DFT results

LAK on r2SCAN geometries gives an H atom (of a hydroxyl; nearest O at 0.969 and 2.42 Å; its O has Ga at 2.11 Å (which has 5 O), Zn at 2.11 Å (6 O), In at 2.19 Å (5 O)) at interstitial H (charge +1; as a hydroxyl; nearest metals Ga at 2.6 Å, In at 2.6 Å, Zn at 2.6 Å, Zn at 2.9 Å and Ga at 3.2 Å) in a-InGaZnO$_4$ (remark: such values missed their lab check, which had only other elements; a learned potential made the glass; includes a lasting rearrangement of the glass) an electric quadrupole coupling constant C_Q of the ²H nucleus of 0.290 MHz and a quadrupolar asymmetry of 0.04.